First-principles data

compound & symmetry & system & functional & remark & result \\
\hline
LiZn2AlSe4 & I-4 & on the lattice of LiCd2AlSe4 & HSE06 & - & calculated minimum direct band gap 2.496 eV; directionally averaged hole effective mass (harmonic mean) 0.505 m_e; shear modulus (VRH average) 22.94 GPa; VRH-averaged elastic modulus E 55.11 GPa; elastic modulus C11 52.53 GPa; elastic modulus C12 19.79 GPa \\
Co2NiPd2Al5 intermetallic & P-1 & - & PBEsol & - & density of electronic states g(E) within roughly 0.4 eV on either side of the Fermi level 0.552 states/eV per atom \\
K3Ag3SbAs & R3m & at 6 GPa & LDA & - & absorption edge at α = 10 μm⁻¹ 1.490 eV; reflectance (589 nm) 48.87 %; n(589 nm) 4.082; extinction coefficient at 589 nm 2.472; n(193 nm) 1.233; extinction coefficient at 193 nm 1.228 \\
barium bismuth oxide (Ba2Bi2O5) & Ima2 & -1.5% (001) biaxial strain & HSE06 & - & volume per atom 19 Å³ per atom \\
Sr2ScCuO6 & Fm-3m & - & vdW-DF & doubtful: it includes the strain energy of another functional's geometry & ΔEf -2.3 eV per atom \\
iron nickel gallium germanide (Fe2Ni12GaGe) & I4/mmm & - & PBEsol & - & ΔEf -0.2 eV per atom \\
C6H5FN2 & P-1 & - & LDA & doubtful & directionally averaged hole effective mass (harmonic mean) 4.633 m_e \\
Co3CuNi4 intermetallic & Cm & - & PET-OMat-S (machine-learned potential) & - & shear modulus (VRH average) 86.42 GPa; VRH-averaged elastic modulus E 225.0 GPa; Poisson's ratio (Hill) 0.302; polycrystalline longitudinal sound velocity 5.807 km s⁻¹; transverse elastic wave velocity in the polycrystal 3.094 km s⁻¹; Debye temperature from elastic constants 463.8 K \\
Mn2Fe5Co intermetallic & P4mm & - & MACE-MPA-0 (machine-learned potential) & - & ΔEf 0.0 eV per atom \\
Sb4As2SeS2 & P1 & P1 ordered phase & PBEsol & - & calculated density 5.624 g cm⁻³; average distance from each atom to its closest neighbor 2.690 Å; unit-cell edge length a 6.996 Å; cell length b 7.863 Å; lattice parameter c 9.124 Å \\
Sc4RhAu2Ga & R-3m & at 1.5 GPa & r²SCAN & - & unit-cell edge length a 4.712 Å; lattice parameter c 22.97 Å; calculated density 8.418 g cm⁻³; average distance from each atom to its closest neighbor 2.818 Å; min. Au–1NN distance 2.815 Å; maximum first-shell Au–neighbour separation r_max 3.398 Å \\
strontium titanium oxide (Sr2Ti3O8) & C2/m & - & HSE06 & - & calculated minimum direct band gap 4.693 eV \\
SiSSe & P2_1/c & [001] axis strained uniaxially by -1% & r²SCAN+D3(BJ) & doubtful & me* 0.62 m_e \\
Ruddlesden–Popper Sr3V2O7 & I4/mmm & - & PBEsol+DMFT & - & largest paramagnetic-state d-shell local moment at long times 0.462 Bohr magnetons; highest instantaneous on-site magnetic moment of the d electrons 1.576 Bohr magnetons; mass enhancement factor 1.722 \\
magnesium cadmium hafnium oxide (MgCdHfO4) & Imma & - & MACE-MPA-0 (machine-learned potential) & - & volume per atom 13 Å³ per atom \\
ScInSi2O7 & Imma & - & LAK & - & directionally averaged hole effective mass (harmonic mean) 1.159 m_e \\
ZrCo5 intermetallic & F-43m & [111] axis strained uniaxially by -2.4% & LDA & - & strain energy Es 5.543 meV atom⁻¹; axial stress under uniaxial loading (tensile positive) -6.498 GPa \\
Cu2Ni2TeO6 & C2/m & - & HSE06 & - & calculated bandgap 0.0 eV \\
cesium osmium bromide (CsOsBr6) & R-3m & P = 1 GPa & vdW-DF2 & - & net spin moment 0.4 μ_B/atom \\
Cd2Sn3S3Se2 & R-3m & - & MACE-MPA-0 (machine-learned potential) & - & lowest optical phonon frequency at Γ (imaginary shown as negative) 37.75 cm⁻¹ \\
calcium lutetium oxide (CaLu2O4) & Fd-3m & - & PBEsol & - & Poisson's ratio (Hill) 0.328; polycrystalline longitudinal sound velocity 5.186 km s⁻¹; transverse elastic wave velocity in the polycrystal 2.622 km s⁻¹; Debye temperature from elastic constants 356.2 K \\
ordered In0.8Al0.2P0.8As0.2 & R3m & -1% (11-20) biaxial strain & r²SCAN & - & me* 0.09 m_e \\
cesium gallium bromide (CsGaBr6) & P1 & - & WC & doubtful & directionally averaged hole effective mass (harmonic mean) 1.983 m_e \\
Ni2AgCu5 intermetallic & Pmm2 & [100] axis strained uniaxially by -1% & HISS & - & calculated bandgap 0.0 eV \\